First-principles data

crystal; symmetry; case; functional; remark; result
beta-PtO2; Pnnm; -; vdW-DF-cx; -; volume 10.7 A^3/atom
H2CdO2; -; two-dimensional crystal, +1% biaxial strain in its plane; PET-OMat-S (machine-learned potential); without LO-TO splitting; ω_max(Γ) 3783 cm-1
CdIn2GeO6; P-6m2; -; PBE+D3(BJ); -; density of states N(E) averaged over approximately E_F ± 0.2 eV 0.088 states/eV per atom
Sr2HfPbO6; Fm-3m; at 1.5 GPa; optB88-vdW; -; calculated minimum direct band gap 2.643 eV
Mo4S4SeTe3; P3m1; +1.5% shear strain between [11-20] and [1-100]; PBE+D3(BJ); -; "strain energy 1.024 meV/atom; shear stress τ 1.106 GPa"
Pb2CrMoO8; I-4m2; -; DFT-PBE; doubtful; hole conductivity effective mass (directional harmonic mean) 0.679 m_0
Ti3Ir3GeSi2; P-62m; -; DFT-PBE; -; density of states N(E) averaged over approximately E_F ± 0.2 eV 0.704 states/eV per atom
Ti4Pt3NiGe4; R3m; -; mBJ; -; hole conductivity effective mass (directional harmonic mean) 0.815 m_0
PbZnI4; P3m1; -; PBE+D3(BJ); -; volume 36.0 A^3/atom
KTiSSe; Pmm2; -; DFT (LDA); -; "density of states N(E) averaged over approximately E_F ± 0.2 eV 0.750 states/eV per atom; mean Fermi velocity ⟨v_F⟩ 1.342 10⁵ m/s; spin polarization ratio near the Fermi energy 61.82 %; largest single-site spin moment (m_max) 0.652 μ_B"
Cu4ClI3; Cm; at 0.5 GPa; DFT-PBEsol; -; volume 24.4 A^3/atom
Cs2HgS; Fm-3m; -; vdW-DF-C09; without LO-TO splitting; ω_max(Γ) 120 cm-1